First-principles data

Q: What does PET-MAD-S 1.6 (machine-learned potential) give for orthorhombic W2VGeSi5 in Fmm2?
A: The formation energy is -0.3 eV/atom.